First-principles data

According to rev-vdW-DF2, B1 N2 Sc1 (Pmm2) has a calculated electronic band gap of 0.31 eV.
At the r2SCAN meta-GGA level, PbAl2HfO6 (P4/mmm) shows a heat of formation of -2.79 eV per atom.